First-principles data

Compound & System & Functional & Remark & Result \\
\hline
otherwise H-covered Si(001)-2×1 & band of the C-H stretch of CH bonded to C and Si (2 modes per cell) at the reacting site after the step C2H2(g) → C2H2* (at the two atoms of one dimer (bare Si and bare Si)), 2.4 nm² cell & rev-vdW-DF2 & not checked against measurements; the product may have lower forms & IR intensity per cell with the field normal to the surface 17 km/mol \\
α-cristobalite SiO2(101) with a single-silanol density of 4.9 nm⁻² & band of the symmetric Si-O stretch of O bonded to two Si (mixed with the skeletal bend at Si bonded to C and three O; motion of the slab's own bonds; one mode per cell) at the reacting site after the step O-H* + Si(nPr)(OMe)3 → O-Si(nPr)(OMe)2* + MeOH, supercell cross-section 1.6 nm² & DFT (PBEsol) & not checked against measurements; the product may have lower forms; less sure, as it couples to atoms that were held; rough, from few k-points & IR intensity per cell summed over both in-plane directions 69 km/mol \\
β-Si3N4(0001) with 6.0 NH2/nm² and 6.0 NH/nm² & band of the umbrella of CH3 bonded to C (one mode per cell) at the reacting site after the step N-H* + Si(nPr)Cl3 → N-Si(nPr)Cl2* + HCl, supercell cross-section 1.5 nm² & DFT (PBEsol) & not checked against measurements; the product may have lower forms; rough, from few k-points & IR intensity per cell summed over both in-plane directions 1.3 km/mol \\